Formula  Space group  System  Method  Remark  Result
GeSnS3Se  #156  (0001)-plane biaxial strain: -3%  LDA  -  strain energy per atom 20.18 meV/atom; mean in-plane stress σ_∥ (positive = tensile) -5.301 GPa
Zr2CN  #58  -  r²SCAN  -  computed band gap 0.0 eV
TaNbCN  #174  +1% [0001] uniaxial strain  PBE  -  unit-cell edge length a 5.268 Å; lattice parameter c 5.985 Å; density 10.39 g/cm³; average nearest-neighbor distance 2.111 Å; shortest center-to-vertex distance in the C coordination polyhedron 2.114 Å; maximum first-shell C–neighbour separation r_max 2.181 Å
Ga7P4Sb3  #8  -  PBE  doubtful: the gap is so narrow that the bands may be crossed or inverted  computed min. direct gap 0.113 eV